According to PBEsol+DMFT, ZrCoPtZn (F-43m) has a maximum dynamically screened moment of a d shell in the paramagnetic state of 0.822 μ_B, a largest instantaneous d-shell moment m_inst of 1.556 μ_B and a mass enhancement m*/m of 2.470. According to PBEsol+DMFT, HfNb (Cmmm) has a maximum dynamically screened moment of a d shell in the paramagnetic state of 0.191 μ_B, a largest instantaneous d-shell moment m_inst of 1.763 μ_B and a mass enhancement m*/m of 1.086. According to PBEsol+DMFT, NiSn2 (R-3m) (fixed AuSn2 cell) has a maximum dynamically screened moment of a d shell in the paramagnetic state of 0.080 μ_B, a largest instantaneous d-shell moment m_inst of 0.987 μ_B and a mass enhancement m*/m of 1.274. At the PBEsol+DMFT level, InLuNi4 (F-43m) shows a maximum dynamically screened moment of a d shell in the paramagnetic state of 0.099 μ_B, a largest instantaneous d-shell moment m_inst of 1.015 μ_B and a mass enhancement m*/m of 1.500. At the PBEsol+DMFT level, CoNi4Pd (P3m1) (+2.4% [11-20] uniaxial strain) shows a maximum dynamically screened moment of a d shell in the paramagnetic state of 1.336 μ_B, a largest instantaneous d-shell moment m_inst of 1.802 μ_B and a mass enhancement m*/m of 2.763. At the PBEsol+DMFT level, PRu2SiY (I4mm) shows a maximum dynamically screened moment of a d shell in the paramagnetic state of 0.038 μ_B, a largest instantaneous d-shell moment m_inst of 1.429 μ_B and a mass enhancement m*/m of 1.065. According to PBEsol+DMFT, Mo2IrNi (Pmmm) has a maximum dynamically screened moment of a d shell in the paramagnetic state of 0.117 μ_B, a largest instantaneous d-shell moment m_inst of 1.756 μ_B and a mass enhancement m*/m of 1.215. According to PBEsol+DMFT, S3Se2TeTi3 (R3) has a maximum dynamically screened moment of a d shell in the paramagnetic state of 0.065 μ_B, a largest instantaneous d-shell moment m_inst of 1.477 μ_B and a mass enhancement m*/m of 1.111. According to PBEsol+DMFT, Ta3Ti3CN2 (P3m1) has a maximum dynamically screened moment of a d shell in the paramagnetic state of 0.080 μ_B, a largest instantaneous d-shell moment m_inst of 1.537 μ_B and a mass enhancement m*/m of 1.072. According to PBEsol+DMFT, Cl2O2ScV (Pmm2) has a maximum dynamically screened moment of a d shell in the paramagnetic state of 1.971 μ_B and a largest instantaneous d-shell moment m_inst of 2.166 μ_B. According to PBEsol+DMFT, GeMo2N (P63/mmc) has a maximum dynamically screened moment of a d shell in the paramagnetic state of 0.241 μ_B, a largest instantaneous d-shell moment m_inst of 1.757 μ_B and a mass enhancement m*/m of 1.193. According to PBEsol+DMFT, CoGa3Y2 (Cm) has a maximum dynamically screened moment of a d shell in the paramagnetic state of 0.323 μ_B, a largest instantaneous d-shell moment m_inst of 1.484 μ_B and a mass enhancement m*/m of 1.242. According to PBEsol+DMFT, L12 CrPd3 (Pm-3m) (shear strain of +4.5% between the [110] and [001] directions) (remark: not the ground state) has a maximum dynamically screened moment of a d shell in the paramagnetic state of 4.286 μ_B and a largest instantaneous d-shell moment m_inst of 4.382 μ_B. At the PBEsol+DMFT level, WCo5 (P-62m) shows a maximum dynamically screened moment of a d shell in the paramagnetic state of 0.405 μ_B, a largest instantaneous d-shell moment m_inst of 1.526 μ_B and a mass enhancement m*/m of 1.688. According to PBEsol+DMFT, SeTi2 (P63/mmc) has a maximum dynamically screened moment of a d shell in the paramagnetic state of 0.100 μ_B, a largest instantaneous d-shell moment m_inst of 1.632 μ_B and a mass enhancement m*/m of 1.214. At the PBEsol+DMFT level, CaCo2Si2 (I4/mmm) (+2% [110] uniaxial strain) shows a maximum dynamically screened moment of a d shell in the paramagnetic state of 0.099 μ_B, a largest instantaneous d-shell moment m_inst of 1.355 μ_B and a mass enhancement m*/m of 1.232.